Sc2MgSe (R-3m, no. 166), (11-20)-oriented surface, film thickness 3.6 Å by PBEsol => work function 3.49 eV
AlIn3As4 (P3m1, no. 156) by HISS => calculated widest DOS gap near the Fermi level E_F 1.168 eV, calculated HOMO-LUMO energy gap ΔE_HL 1.168 eV
NiAl5 (P-3m1), (10-10) surface, 7.3 Å film by MS0 => work function 4.22 eV
NbNi2Si2 (I4/mmm), neutral Nb-on-Si antisite, 25-atom cell by r2SCAN => mean outward relaxation of the nearest neighbours around the defect 0.126 Å, largest host-atom relaxation distance 0.149 Å
ZrS2 (Fd-3m), (001) surface, 12.9 Å film by MACE-MPA-0+D3(BJ) (machine-learned potential) => surface energy σ 0.64 J/m²
Cu4AgHf (F-43m, no. 216) by r2SCAN => mean atomic volume 13.7 A^3/atom
NbTaTi4Cr2N8 (C2/m, no. 12) by SevenNet-0 (machine-learned potential) => ΔH_f -1.23 eV per atom
Ir3Si (I4/mcm), Sc substituting for Ir (13-fold site), 1 in 24 by r2SCAN => unit cell dimension a 5.267 Å, lattice parameter c 8.001 Å, average distance from the dopant site to its 13 nearest neighbors 2.767 Å, relative change in volume per atom 1.135 %
corundum-type V2O3 (R-3c), Pb substituting for V, 1 in 16 by HSE06 => substitution energy 6.40 eV
AcBeGeH (P3m1, no. 156), Ge_Be[0], supercell of 36 atoms by HSE06 => calculated HOMO-LUMO energy gap ΔE_HL 0.026 eV
Hf3TiS5Se3 (Cm), sheet, 2 layers by r2SCAN+D3(BJ) => directional harmonic mean hole mass ⟨1/m_h*⟩⁻¹ 0.237 m_0
NiAs-type SnPt (P63/mmc, no. 194), Ge_Sn, 25% Ge substitution by v2-sregTM => electronic DOS in a window of about ±0.4 eV centered on the Fermi energy 0.389 states/eV per atom